Computed values

Ni4Pd3Cu (P4mm) by DFT (r2SCAN) => calculated density 10.31 g/cm3, decomposition energy (negative if stable) 49 meV atom⁻¹, cohesive energy Ec 4.34 eV atom⁻¹, N(EF) 0.87 per eV per atom
Y₂Sc₃Ni₃ intermetallic (R3m) by DFT (r2SCAN) => calculated density 5.22 g/cm3, decomposition energy (negative if stable) 99 meV atom⁻¹, cohesive energy Ec 4.54 eV atom⁻¹, N(EF) 0.88 per eV per atom
LaAu₃Zn₅ intermetallic (Pnma) by DFT (r2SCAN) => calculated density 10.65 g/cm3, decomposition energy (negative if stable) 4 meV atom⁻¹, cohesive energy Ec 2.86 eV atom⁻¹, N(EF) 0.40 per eV per atom
rubidium strontium beryllium hydride Rb₂SrBeH₆ (Pmc2₁) by DFT (r2SCAN) => calculated density 2.65 g/cm3, decomposition energy (negative if stable) 42 meV atom⁻¹, cohesive energy Ec 2.52 eV atom⁻¹
Cu3Au6Ge3SiP5 (Pc), no spin by r2SCAN+rVV10 => calculated density 8.92 g/cm3, cohesive energy Ec 3.94 eV atom⁻¹, N(EF) 0.128 per eV per atom
FeAl intermetallic (P4/mmm) by DFT (r2SCAN) => calculated density 5.38 g/cm3, cohesive energy Ec 4.38 eV atom⁻¹, N(EF) 0.23 per eV per atom [lab value: FeAl (Pm-3m): density = 5.56 g/cm³]
SrLaAl intermetallic (Pnma) by DFT (r2SCAN) => calculated density 4.25 g/cm3, decomposition energy (negative if stable) 71 meV atom⁻¹, cohesive energy Ec 3.35 eV atom⁻¹, N(EF) 0.16 per eV per atom
aluminum vanadium oxide AlVO₄ (I4̄) by DFT (r2SCAN) => calculated density 1.93 g/cm3, decomposition energy (negative if stable) 39 meV atom⁻¹, cohesive energy Ec 6.09 eV atom⁻¹
Ti9Mn9Al2 (P42/m) by DFT (PBEsol) => calculated density 6.24 g/cm3, decomposition energy (negative if stable) 52 meV atom⁻¹, N(EF) 0.95 per eV per atom
MoRh₇ intermetallic (P6̄m2) by DFT (r2SCAN) => calculated density 12.20 g/cm3, cohesive energy Ec 5.57 eV atom⁻¹, N(EF) 1.26 per eV per atom
gallium bromide Ga₃Br₅ (C2/m) by r2SCAN+rVV10 => calculated density 3.98 g/cm3, decomposition energy (negative if stable) 27 meV atom⁻¹, cohesive energy Ec 2.82 eV atom⁻¹
rubidium uranium oxide RbU₂O₆ (P4mm) by r2SCAN+U => calculated density 7.10 g/cm3, decomposition energy (negative if stable) 49 meV atom⁻¹
BiP₂O₆F (P2₁/c) by r2SCAN+rVV10 => calculated density 4.97 g/cm3, decomposition energy (negative if stable) 14 meV atom⁻¹, cohesive energy Ec 5.02 eV atom⁻¹
Co2B6O9ClF2(NO3) (R3) by r2SCAN+U+rVV10 => calculated density 3.10 g/cm3, decomposition energy (negative if stable) 47 meV atom⁻¹
AuAl2TiS5 (Pc) by r2SCAN+rVV10 => calculated density 4.42 g/cm3, decomposition energy (negative if stable) 48 meV atom⁻¹, N(EF) 0.12 per eV per atom
indium tungsten oxide In₂WO₆ (Pbcn), no spin by r2SCAN+rVV10 => calculated density 7.82 g/cm3, cohesive energy Ec 5.53 eV atom⁻¹
Ba4CoFeN4 (P4/mmm) by DFT (r2SCAN) => calculated density 5.47 g/cm3, decomposition energy (negative if stable) 139 meV atom⁻¹, cohesive energy Ec 4.22 eV atom⁻¹, N(EF) 0.27 per eV per atom
LaMnFeCrN₄ (Cc) by DFT (r2SCAN) => calculated density 5.71 g/cm3, decomposition energy (negative if stable) 158 meV atom⁻¹, cohesive energy Ec 5.02 eV atom⁻¹, N(EF) 0.09 per eV per atom
AlBO₃ (C2/c) by DFT (r2SCAN) => calculated density 2.58 g/cm3, decomposition energy (negative if stable) 45 meV atom⁻¹, cohesive energy Ec 6.57 eV atom⁻¹
PtHg intermetallic (P4/n) by DFT (r2SCAN) => calculated density 16.24 g/cm3, decomposition energy (negative if stable) 131 meV atom⁻¹, cohesive energy Ec 3.06 eV atom⁻¹, N(EF) 0.51 per eV per atom
ZrTi2Nb (Pmm2) by DFT (r2SCAN) => calculated density 6.15 g/cm3, decomposition energy (negative if stable) 106 meV atom⁻¹, cohesive energy Ec 5.27 eV atom⁻¹, N(EF) 1.02 per eV per atom
CuTiSbS₄ (Pnma) by r2SCAN+rVV10 => calculated density 4.12 g/cm3, decomposition energy (negative if stable) 51 meV atom⁻¹, cohesive energy Ec 4.25 eV atom⁻¹, N(EF) 0.29 per eV per atom
Li₉Fe₆Cr(PO₄)₈ (Pm) by r2SCAN+U => calculated density 3.51 g/cm3, decomposition energy (negative if stable) 5 meV atom⁻¹
TiV₄W₃ intermetallic (P4̄m2) by DFT (r2SCAN) => calculated density 11.31 g/cm3, decomposition energy (negative if stable) 47 meV atom⁻¹, cohesive energy Ec 5.93 eV atom⁻¹, N(EF) 1.03 per eV per atom